compound; space group; system; expt.; method; remark; result
LaYAl2O6; R32; -1.5% biaxial strain in the (0001) plane, other dimensions held; -; DFT-LDA; doubtful; hole conductivity effective mass (directional harmonic mean) 1.652 m0
alpha-silicon nitride; P31c; (0001)-plane biaxial strain: +1.6%; -; GFN1-xTB (tight binding); doubtful; hole conductivity effective mass (directional harmonic mean) 2.530 m0
strontium zirconium oxide; Pm-3m; same cell size and shape as SrTiO3; -; DFT (PBE); doubtful; hole conductivity effective mass (directional harmonic mean) 0.577 m0
cadmium(II) sulfide; P63mc; same cell size and shape as CdSe; unstrained CdS (P63mc): hole mass 0.8 m_e (300 K); DFT-LDA; -; hole conductivity effective mass (directional harmonic mean) 0.238 m0
TiGe2O6; C2; +1.5% strain applied along the [001] axis; -; optB88-vdW; doubtful; hole conductivity effective mass (directional harmonic mean) 4.259 m0
La2O2Se; P-3m1; -; -; DFT-LDA; -; hole conductivity effective mass (directional harmonic mean) 0.943 m0
MgB2ZrO6; R-3; (0001) plane strained biaxially by -2.25%, remaining dimensions unchanged; -; DFT (PBE); -; "hole conductivity effective mass (directional harmonic mean) 2.145 m0; ΔE vs. the undeformed cell 12.73 meV atom⁻¹; mean in-plane stress (negative in compression) -9.307 GPa"
CaMn2O4; C2/c; -; CaMn2O4 (orthorhombic, Pbcm): ordered moment 3.6 μB (for Mn, 4.2 K); WC; -; "hole conductivity effective mass (directional harmonic mean) 1.877 m0; highest spin moment of any atom 3.551 μ_B"
GaBNAs; P-6m2; -; -; vdW-DF-cx; -; hole conductivity effective mass (directional harmonic mean) 0.206 m0
3C-silicon carbide; -; -0.5% strain applied along the [001] axis; unstrained SiC (3C, F-43m): hole mass 0.45 m_e; vdW-DF-cx; -; "hole conductivity effective mass (directional harmonic mean) 0.502 m0; ΔE vs. the undeformed cell 0.263 meV atom⁻¹; tension-positive uniaxial stress -1.600 GPa"
ordered Ba0.5Ca0.5TiO3; Amm2; -; -; r2SCAN meta-GGA; -; hole conductivity effective mass (directional harmonic mean) 1.242 m0
Sr3HfTiO7; I4mm; (110)-plane biaxial strain: -1%; -; DFT (PBEsol); -; "hole conductivity effective mass (directional harmonic mean) 1.393 m0; ΔE vs. the undeformed cell 2.675 meV atom⁻¹; mean in-plane stress (negative in compression) -2.963 GPa"
ordered Mg0.75Zn0.25O; Imm2; -1% strain applied along the [100] axis; -; rSCAN; -; hole conductivity effective mass (directional harmonic mean) 2.018 m0
Ti5SiN8; F-43m; (001)-plane biaxial strain: +1%; -; DFT (PBEsol); -; hole conductivity effective mass (directional harmonic mean) 0.566 m0
MgTiS3; P4mm; -; -; r2SCAN+D3(BJ); doubtful; hole conductivity effective mass (directional harmonic mean) 0.852 m0
Ti2N2O; Cmc21; +0.5% strain applied along the [100] axis; -; DFT (PBE); doubtful; hole conductivity effective mass (directional harmonic mean) 2.021 m0
W3MoS8; P-6m2; -; -; r2SCAN meta-GGA; -; hole conductivity effective mass (directional harmonic mean) 0.645 m0
Li2GeMoO6; R-3; at 4 GPa; -; r2SCAN meta-GGA; -; hole conductivity effective mass (directional harmonic mean) 1.872 m0
TiSO5; Pnma; sheared by +4.5% between the [100] and [001] axes; -; DFT (PBE); doubtful; hole conductivity effective mass (directional harmonic mean) 1.658 m0
Bi2GaSbTe6; -; sheet; -; r2SCAN meta-GGA; -; hole conductivity effective mass (directional harmonic mean) 0.438 m0
SnSi5Ge6; C2; +1% strain applied along the [010] axis; -; DFT (PBE); -; "hole conductivity effective mass (directional harmonic mean) 0.097 m0; ΔE vs. the undeformed cell 0.704 meV atom⁻¹; tension-positive uniaxial stress 0.976 GPa"
YGa2AlN4; Pm; -; -; DFT (PBEsol); -; hole conductivity effective mass (directional harmonic mean) 1.736 m0
SrAl2HfO6; P4/mmm; -; -; DFT (PBEsol); doubtful; hole conductivity effective mass (directional harmonic mean) 0.819 m0
ordered In0.2Al0.8P0.5Sb0.5; Cm; +1.5% strain applied along the [010] axis; -; PBE+D3; -; hole conductivity effective mass (directional harmonic mean) 0.332 m0
ZnSiN2; P3m1; -; -; PBE+D3; -; hole conductivity effective mass (directional harmonic mean) 0.601 m0
Sr2TiSnO6; P4/mmm; sheared by +4.5% between the [110] and [001] axes; -; DFT (PBEsol); doubtful; hole conductivity effective mass (directional harmonic mean) 1.118 m0
bismuth(III) telluride; R-3m; (0001) plane strained biaxially by +1.5%, remaining dimensions unchanged; unstrained Bi2Te3 (R-3m): hole mass 0.21 m_e (300 K); PBE+D3(BJ); doubtful: the gap is so narrow that the bands may be inverted; hole conductivity effective mass (directional harmonic mean) 0.066 m0
ordered Y3Sc0.5In0.5N4; C2/m; -; -; DFT (PBE); -; hole conductivity effective mass (directional harmonic mean) 0.513 m0
YSc2In2N5; Imm2; (001)-plane biaxial strain: -2%; -; DFT (PBEsol); -; hole conductivity effective mass (directional harmonic mean) 0.364 m0
calcium bromide chloride; P2/m; (001)-plane biaxial strain: -2.4%; -; DFT (PBEsol); -; "hole conductivity effective mass (directional harmonic mean) 1.414 m0; ΔE vs. the undeformed cell 1.579 meV atom⁻¹; mean in-plane stress (negative in compression) -0.508 GPa"
Hf2SiN4; Cc; -; -; DFT (PBEsol); -; hole conductivity effective mass (directional harmonic mean) 2.070 m0
rocksalt zinc(II) oxide; Fm-3m; -; ZnO (wurtzite, P63mc): hole mass 0.59 m_e; PBE+D3(BJ); doubtful; hole conductivity effective mass (directional harmonic mean) 0.766 m0